{"compound": "BeZn3S2Se2", "space_group": "Cmm2, No. 35", "system": "neutral v(Se), 32-atom cell", "method": "DD-r2SCANH", "theoretical largest spacing between adjacent energy levels near the Fermi level [eV]": 3.542, "theoretical energy gap between occupied and unoccupied states [eV]": 3.542}
{"compound": "NdIrInAl4", "space_group": "P4/mmm, No. 123", "method": "PBEsol", "theoretical band gap Eg [eV]": 0.00}
{"compound": "RuNbO4", "space_group": "P-42_1m, No. 113", "system": "(100) slab, 4.8 Å film", "method": "PBEsol", "work function Φ [eV]": 5.82}
{"compound": "K2SnBr4", "space_group": "C2/m", "method": "evGW0@r2SCAN", "theoretical band gap Eg [eV]": 4.17}
{"compound": "PdGeSe4", "system": "neutral v(Ge) in a sheet, 36-atom cell", "method": "HSE12", "theoretical largest spacing between adjacent energy levels near the Fermi level [eV]": 0.662, "theoretical energy gap between occupied and unoccupied states [eV]": 0.662}
{"compound": "In2Ga2S3Te", "space_group": "Pm, No. 6", "system": "neutral Te(In) (6-fold site), 32-atom cell, from the pure elements", "method": "HSE06", "remark": "doubtful: it includes the strain energy of another functional's geometry", "formation energy E_f [eV]": 2.34}
{"compound": "AuCu4Zn4", "space_group": "I4/mmm, No. 139", "system": "Hg(Zn), 1 in 12", "method": "MS-B86bl", "remark": "doubtful: it includes the strain energy of another functional's geometry", "ΔE_sub [eV]": 0.75}
{"compound": "Ru4Rh5", "space_group": "I4/mmm, No. 139", "system": "Pd(Rh) (next to 8 Rh and 4 Ru), 1 in 15", "method": "optB88-vdW", "remark": "doubtful: it includes the strain energy of another functional's geometry", "ΔE_sub [eV]": 0.20}
{"compound": "Sc3As2Se", "space_group": "Immm", "method": "PET-OMat-S (machine-learned potential)", "Hill shear modulus [GPa]": 52.61, "aggregate Young's modulus Y (VRH) [GPa]": 130.5, "Poisson's ratio from the Hill-averaged bulk and shear moduli": 0.240, "aggregate compressional wave velocity VP [km s⁻¹]": 5.616, "polycrystalline transverse sound velocity [km s⁻¹]": 3.285, "θD from elastic constants [K]": 395.3}
{"compound": "TaSn2", "space_group": "I4/mcm, No. 140", "method": "LDA", "mean density of states in a window of roughly ±0.4 eV centred on EF [states/eV per atom]": 0.582}
{"compound": "silver gallium oxide", "space_group": "Pna2_1, No. 33", "system": "(010) slab, 10.6 Å film", "method": "HSE06", "theoretical smallest direct gap [eV]": 2.039, "lab value": "bulk AgGaO2 (β, Pna21): band gap = 2.1 eV"}
{"compound": "lithium orthoniobate", "space_group": "Pmn2_1, No. 31", "method": "PBEsol", "remark": "doubtful", "harmonic mean of the directional hole effective masses [m_0]": 3.696}